DFT results

delta-Ni$_{2}$Al$_{3}$ by r²SCAN => enthalpy of formation -0.64 eV atom⁻¹ [measured: formation enthalpy -282.4 kJ/mol (hexagonal, 298 K)]
TiVO$_{4}$ (space group C222$_{1}$) by PBE0 => enthalpy of formation -2.91 eV atom⁻¹
CaPd6Sb4 (space group P-6m2) by r²SCAN => enthalpy of formation -0.57 eV atom⁻¹
Zr$_{6}$FeGa$_{2}$ (space group P$\bar{6}$2m) by GGA-PBEsol => enthalpy of formation -0.41 eV atom⁻¹
Ni$_{6}$Si$_{2}$B (space group P$\bar{6}$2m) by GGA-PBEsol => enthalpy of formation -0.55 eV atom⁻¹
Ca2Pt2Ge (space group C2/c) by r²SCAN => enthalpy of formation -1.04 eV atom⁻¹
Sr$_{2}$Fe(CN)$_{2}$ (space group Ibam) by r²SCAN => enthalpy of formation -0.61 eV atom⁻¹
Y$_{2}$In$_{2}$Te (space group R$\bar{3}$m) by r²SCAN => enthalpy of formation -0.67 eV atom⁻¹